Calculated properties

## Mg2AsBr (R3m), at p = 6 GPa
LDA results
remark: doubtful: the gap is so narrow that the bands may be crossed or inverted
calculated energy band gap: 0.10 eV

## MgZnSn2O6 (R3), biaxially strained by -1.5% in the (0001) plane
PBE0@PBE results
calculated energy band gap: 4.70 eV